- α-cristobalite SiO2(101) surface with 4.9 single silanol groups per nm², band of the Si-H stretch of SiH3 bonded to O (3 modes per cell) at the reacting site after the step O-H* + SiH3(NiPr2) → O-SiH3* + HNiPr2, slab model with a cell area of 1.6 nm²: r2SCAN+rVV10 (remark: the product may have lower forms) mean length of the stretching bonds 1.481 Å, Cartesian force constant between the bond's two atoms (along the bond) 16.8 eV/Å²
- clean silicon (100) surface with p(2×2) dimer buckling, band of the Si-N stretch of N bonded to two C and Si (mixed with the motion of the slab's own bonds; symmetric N-C stretch of CH3 bonded to N; one mode per cell) at the reacting site after the step SiMe3(NMe2) → SiMe3* + NMe2*, slab model with a cell area of 1.2 nm²: r2SCAN+rVV10 (remark: the product may have lower forms) mean length of the stretching bonds 1.728 Å, Cartesian force constant between the bond's two atoms (along the bond) 20.5 eV/Å², share of the named motion in the band 51 %